DFT results

[r2SCAN] InNb6Ta in Pm-3, No. 200, (111) facet: surface energy γ = 2.41 J/m2
[r²SCAN+rVV10] AgI3In2 in Pnma, No. 62, (111) facet: surface energy γ = 0.23 J/m2